When SiBr4 adsorbed on amorphous HfO2 with 6.7 OH per nm² (coverage 0.84 per nm², intact) is calculated with r²SCAN+rVV10 (remark: one small patch, and a learned potential made the glass; at best metastable, as a reacted form is lower in r2SCAN+rVV10), the shortest Br-Hf bond length between adsorbate and surface is 2.87 Å, the shortest Si-O bond length between adsorbate and surface is 1.78 Å, the shortest O-H···Br hydrogen bond length, from surface H to acceptor Br is 2.31 Å and the maximum adsorption-induced Br–Si bond length change is 0.308 Å.